Crystal; Space group; Case; Functional; Mean surface energy γ of the equilibrium morphology (slabs relaxed by ML force field, not by DFT) [J m-2]; Area fraction of the dominant facet family in the Wulff shape (MLIP-relaxed slabs, no DFT relaxation) [%]; Equilibrium morphology flatness from MLFF-optimised slabs without DFT re-optimisation; Equilibrium crystal shape (ECS) elongation from MLFF-relaxed slabs without DFT relaxation; Wulff shape sphericity (MLIP-relaxed slabs, no DFT relaxation); Area fraction of {001} facets in the Wulff shape (MLIP-relaxed slabs, no DFT relaxation) [%]
EuOs2Si2; I4/mmm; face: (0 0 1); a learned potential, on slabs that it relaxed and DFT didn't; 2.10; 25; 1.55; 1; 0.94; 19
SrAlGeH; P3m1; face: (0 0 1); a learned potential, on slabs that it relaxed and DFT didn't; 1.05; 28; 1.11; 1; 0.96; 17